DFT results

At the DFT-r2SCAN level, I1 Np1 O5 in Pna2₁, No. 33 shows an effective mass of electrons of 22.00 m_0.

At the DFT-r2SCAN level, GeNb(PO4)3 in R3c shows an effective mass of electrons of 3.10 m_0.

At the r2SCAN+rVV10 level, SrTeSe2 in Pm shows an effective mass of electrons of 0.55 m_0.

According to DFT-r2SCAN, Cs2 Gd1 O4 Y1 in P-3m1, No. 164 has an effective mass of electrons of 0.52 m_0.

According to r2SCAN+rVV10, C₈H₁₀Cl₂O₄Pb₂ in P2₁/c, No. 14 has an effective mass of electrons of 1.80 m_0.

According to DFT-r2SCAN, Ag1 Au1 S2 in P2₁/c, No. 14 has an effective mass of electrons of 0.48 m_0.

According to r2SCAN+U, Mn1 O6 Sr2 Zr1 in Fm-3m, No. 225 has an effective mass of electrons of 0.55 m_0.

According to DFT-r2SCAN, Ba2 Ir1 K1 O4 in I4/mmm, No. 139 has an effective mass of electrons of 9.40 m_0.

At the r2SCAN+U level, Mn3Pa2O8 in C2/m shows an effective mass of electrons of 3.30 m_0.

At the DFT-r2SCAN level, O4 P1 Sc1 in P6₃mc, No. 186 shows an effective mass of electrons of 4.20 m_0.

At the DFT-r2SCAN level, PbCd2F8 in I-42m shows an effective mass of electrons of 0.43 m_0.

According to DFT-r2SCAN, Li2 O6 Sn1 Te1 in Pnn2, No. 34 has an effective mass of electrons of 0.46 m_0.